Calculated properties

(22-43) symmetric tilt grain boundary about the [1-100] axis in hcp Re | LAK + Landauer transport (remark: the same calculation in r2SCAN missed its lab check) | resistance-area product: 1.11 fΩ m² | mean electron reflection probability: 55.0 % | Landauer conductance per unit area: 0.4968 ×10¹⁵ S/m²
Σ29 (423)[11-2] symmetric tilt grain boundary in fluorite NiSi2 | PBEsol + Landauer transport (remark: the same calculation in r2SCAN missed its lab check on pure metals' clean boundaries) | resistance-area product: 2.83 fΩ m² | mean electron reflection probability: 63.0 % | Landauer conductance per unit area: 0.2230 ×10¹⁵ S/m²
(530) symmetrical tilt boundary (Σ = 17, [001] axis) in f.c.c. Ir | PBEsol+SOC + Landauer transport (remark: the same calculation in r2SCAN missed its lab check) | resistance-area product: 0.551 fΩ m² | mean electron reflection probability: 51.8 % | Landauer conductance per unit area: 0.9406 ×10¹⁵ S/m²
the Rh2Si-terminated MnP-type RhSi(101) / 7 atomic planes of N-terminated rock-salt TiN(111) / Rh2Si-terminated MnP-type RhSi(101) junction, listed from the bottom up, matched at 4:14:4 surface cells, strained by up to 3.8%, each crystal's close-packed rows turned from the last one's by 8° then 8°, the two leads aligned | r2SCAN + Landauer transport (remark: this method missed its lab check on sharp joins of pure metals; an idealized interface; may not be converged; a lower structure may exist) | resistance-area product: 10.7 fΩ m² | mean electron reflection probability: 69.0 % | Landauer conductance per unit area: 0.06456 ×10¹⁵ S/m²
a fault with a vector of about [0.56 -0.63 0.5], which began as the Al-rich antiphase boundary on (2 1 0) with displacement vector 1/2[1 -1 1] in CsCl-type NiAl | LAK + Landauer transport (remark: the same calculation in r2SCAN missed its lab check on pure metals' clean boundaries; it slid to another displacement vector as it relaxed) | resistance-area product: 0.219 fΩ m² | mean electron reflection probability: 18.2 % | Landauer conductance per unit area: 0.8296 ×10¹⁵ S/m²
asymmetric 54.0° grain boundary (-2 -11 8)/(-4 -1 2) (Σ63) in fcc Rh | LAK + Landauer transport (remark: the same calculation in r2SCAN missed its lab check; a form of nearly equal energy has another resistance) | resistance-area product: 0.437 fΩ m² | average electron reflection coefficient, incident from the (-2 -11 8) grain: 50.4 % | average electron reflection coefficient, incident from the (-4 -1 2) grain: 51.0 % | Landauer conductance per unit area: 1.160 ×10¹⁵ S/m²
fcc Cu(001)/hcp Ru(10-10) interface, stacking from bottom to top, 11:6 coincidence cell, strain ≤ 1.8%, close-packed rows rotated by 18° from one crystal to the next | LAK + Landauer transport (remark: the same calculation in r2SCAN missed its lab check; an idealized interface) | resistance-area product: 0.890 fΩ m² | 1 − T̄ for electrons incident from the lower Cu (T̄ = mean transmission probability): 46.7 % | average probability that an electron coming from the upper Ru is reflected: 58.5 % | Landauer conductance per unit area: 0.5908 ×10¹⁵ S/m²
hcp Ru(0001) / 7 atomic planes of hcp Ti(0001) / hcp Ru(0001) junction, bottom/middle/top, surface cell ratio 16:13:16, ε_max = 1.5%, in-plane rotation of close-packed rows between adjacent crystals 14° (lower interface), 14° (upper interface) | LAK + Landauer transport (remark: the same calculation in r2SCAN missed its lab check on sharp joins of pure metals; an idealized interface) | resistance-area product: 2.95 fΩ m² | mean electron reflection probability: 83.3 % | Landauer conductance per unit area: 0.2823 ×10¹⁵ S/m²
Σ25 (534)[11-2] symmetric tilt grain boundary in bcc W | PBEsol+SOC + Landauer transport (remark: the same calculation in r2SCAN missed its lab check) | resistance-area product: 1.43 fΩ m² | mean electron reflection probability: 52.9 % | Landauer conductance per unit area: 0.3709 ×10¹⁵ S/m²
(113) twin boundary of C54-structured TiSi2, axes chosen with a < b < c | LAK + Landauer transport (remark: the same calculation in r2SCAN missed its lab check on pure metals' clean boundaries) | resistance-area product: 1.66 fΩ m² | mean electron reflection probability: 50.0 % | Landauer conductance per unit area: 0.3021 ×10¹⁵ S/m²
(33-67) symmetric tilt grain boundary about the [1-100] axis in hcp Ru | r2SCAN + Landauer transport (remark: this method missed its lab check; may not be converged) | resistance-area product: 0.553 fΩ m² | mean electron reflection probability: 48.6 % | Landauer conductance per unit area: 0.8788 ×10¹⁵ S/m²
Σ17 (530)[001] symmetric tilt grain boundary in CsCl-type RuAl | r2SCAN + Landauer transport (remark: this method missed its lab check on pure metals' clean boundaries) | resistance-area product: 1.38 fΩ m² | mean electron reflection probability: 65.1 % | Landauer conductance per unit area: 0.4712 ×10¹⁵ S/m²